Simulation summary

| Compound | Space group | System | Functional | Result |
|---|---|---|---|---|
| orthorhombic O₅TiY₂ | - | neutral O vacancy, Wyckoff position 4c at (0.27, 0.25, 0.38), O-rich limit | r²SCAN | formation energy E_f 5.92 eV |
| BaGdCo2O5 | P4/mmm | (001) surface, ending in Co over 2 O and, on the other side, ending in BaO over Co | r²SCAN | surface energy γ̄ (mean of top and bottom surfaces) 0.84 J m-2; directionally averaged mean tensile surface stress f 1.8 N/m |